Q: What does r2SCAN meta-GGA give for InAl5P2As4 (Pmm2) (+1.2% (010) biaxial strain)?
A: The electron effective mass m* is 0.31 m₀.

Task: estimate the DFT (PBE) result for RbLiTa2O6 (Amm2) (-1% (001) biaxial strain).
Answer: electron effective mass m* 0.51 m₀

Task: estimate the DFT (PBEsol) result for laffittite (AgHgAsS3).
Answer: electron effective mass m* 0.65 m₀

Task: estimate the RPBE result for monoclinic AlNbO4 (+1% axial strain along [100] at fixed cross-section) (remark: doubtful).
Answer: electron effective mass m* 1.46 m₀